Computed values

formula, symmetry, system, theory, remark, specific surface energy [J m-2]
Hf₅CN₄(110) surface, No. 12, 9.1-Å-thick slab, SevenNet-l3i5 (machine-learned potential), -, 2.28
Ba2AgO4, I4/mmm, "(001) surface, 12.9 Å film", r²SCAN+rVV10, doubtful: it includes the strain energy of another functional's geometry, 0.66
Y₂ZrP₃(100) surface, No. 139, 5.8-Å-thick slab, PBEsol, -, 1.69
B₄PAs₂Sb(010) surface, No. 8, 6.8-Å-thick slab, PET-MAD-S 1.6 (machine-learned potential), -, 1.51